Computed values

Ta3ZrN4 (P-6m2) (on the lattice of Ta3NbN4) was studied in SCAN, where its density of states within about 0.2 eV of the Fermi level equals 0.251 states/eV per atom. Within vdW-DF-cx, SrMg₃ (Fm3̄m) (remark: doubtful: the k-mesh, or the interpolation on it, may be too coarse) is found to have a density of states within about 0.2 eV of the Fermi level of 0.672 states/eV per atom and a mean Fermi velocity of 5.303 10⁵ m/s. NiSi₂ (Fm3̄m) was studied in DFT-HSE06, where its density of states within about 0.2 eV of the Fermi level equals 0.239 states/eV per atom and its mean Fermi velocity equals 7.604 10⁵ m/s. Hf4GeC2P (P-6m2) was studied in LAK, where its density of states within about 0.2 eV of the Fermi level equals 0.285 states/eV per atom. Within DFT (LDA), MoAs₂ (Cmc2₁) is found to have a density of states within about 0.2 eV of the Fermi level of 0.211 states/eV per atom. marcasite-type RuN₂ (+3% uniaxial strain along [001]) was studied in DFT-PBEsol (remark: doubtful: the average over energy may be far from the value at the Fermi level itself, and can even change the other way), where its density of states within about 0.2 eV of the Fermi level equals 0.440 states/eV per atom. Within r2SCAN+SOC, VBa₂SbO₆ (Fm3̄m) (remark: doubtful: the run may have ended in a false, metastable or unconverged electronic or spin state) is found to have a density of states within about 0.2 eV of the Fermi level of 0.542 states/eV per atom. Cu₄Al₂Ca (I4/mmm) (on the lattice of CaMg2Cu4) was studied in DFT-HSE06, where its density of states within about 0.2 eV of the Fermi level equals 0.264 states/eV per atom. La2Cu2GeZn (P-6m2) was studied in HSEsol, where its density of states within about 0.2 eV of the Fermi level equals 0.721 states/eV per atom. In3AlBi4 (R3m) was studied in r2SCAN+SOC, where its density of states within about 0.2 eV of the Fermi level equals 0.076 states/eV per atom. Within revTPSS, GaZnAg₂ (Cmmm) is found to have a density of states within about 0.2 eV of the Fermi level of 0.271 states/eV per atom and a mean Fermi velocity of 10.25 10⁵ m/s. TiMoGe2Si2 (Amm2) (+2% uniaxial strain along [001], other dimensions held) was studied in DFT-PBEsol, where its density of states within about 0.2 eV of the Fermi level equals 0.432 states/eV per atom, its energy relative to the unstrained cell equals 6.014 meV/atom and its uniaxial stress, positive in tension equals 6.541 GPa. Within HSE12s, Cu₃Pt (R3̄m) is found to have a density of states within about 0.2 eV of the Fermi level of 0.243 states/eV per atom and a mean Fermi velocity of 11.77 10⁵ m/s. Ti₃TaCN (Cm) was studied in DFT-r2SCAN, where its density of states within about 0.2 eV of the Fermi level equals 0.708 states/eV per atom, its Drude plasma energy (mean over directions) equals 3.574 eV and its resistivity times mean free path, ρλ (mean over directions) equals 12.43 10⁻¹⁶ Ω m². MgTaCo2 (P4/mmm) was studied in DFT-r2SCAN, where its density of states within about 0.2 eV of the Fermi level equals 0.472 states/eV per atom, its mean Fermi velocity equals 3.904 10⁵ m/s, its spin polarisation near the Fermi level equals 39.28 % and its largest spin moment on one atom equals 1.008 μB. Within DFT-HSE06, Fe₂BaSb₂ (I4/mmm) (remark: not the ground state) is found to have a density of states within about 0.2 eV of the Fermi level of 0.362 states/eV per atom, a spin polarisation near the Fermi level of -11.72 % and a largest spin moment on one atom of 3.075 μB.